Computed values

α-cristobalite SiO2(101) with a single-silanol density of 4.9 nm⁻², reaction O-AlMe(OiPr)* + N2H4 → O-Al(OiPr)(NHNH2)* + CH4 (co-reactant's ligand exchange; following O-H* + AlMe2(OiPr) → O-AlMe(OiPr)* + CH4; the grafted Al is bonded to one O and one OH of the surface), simulation cell of area 1.63 nm²
functional: transition-state theory on HSE06-D3(BJ)//r2SCAN+rVV10 with a CCSD(T) cluster correction
remark: r2SCAN+rVV10 missed its lab check on barriers
log10 of the reaction rate per free site (s⁻¹) from the gas phase at 1 Torr and 100 °C: -8.7
log10 of the reaction rate per free site (s⁻¹) from the gas phase at 1 Torr and 200 °C: -6.6
log10 of the reaction rate per free site (s⁻¹) from the gas phase at 1 Torr and 300 °C: -5.2
log10 of the reaction rate per free site (s⁻¹) from the gas phase at 1 Torr and 400 °C: -4.2
log10(k/s⁻¹) from the adsorbed state at 100 °C: -8.6
log10(k/s⁻¹) from the adsorbed state at 200 °C: -4.1